Computed values

a shorted capacitor of polar (Pca21) Hf0.5Zr0.5O2 (111) between Ru(0001) electrodes, 6 cation planes thick, ordered alloy, hcp Ru strained to fit the film, abrupt single-domain model, polarization counted from cubic fluorite, with 1/4 O removed for each outermost cation at its top interface, polarized toward the top interface by PBEsol on r2SCAN+rVV10 geometries (remark: not checked against measurements; includes any change in the interface's reconstruction) → energy relative to the stoichiometric interface (O2 reference at 0 K, uncorrected) 3.80 eV per O removed
short-circuited W(110)/Hf0.5Zr0.5O2(001)/W(110) capacitor with a polar Pca2_1 film, 8 cation planes thick, ordered alloy, bcc W strained to fit the film, abrupt single-domain model, polarization counted from cubic fluorite, with 1/6 O removed for each outermost cation at its top interface, polarized away from the top interface by PBEsol with a finer k-mesh on r2SCAN+rVV10 geometries (remark: not checked against measurements; includes any change in the interface's reconstruction) → energy relative to the stoichiometric interface (O2 reference at 0 K, uncorrected) 4.13 eV per O removed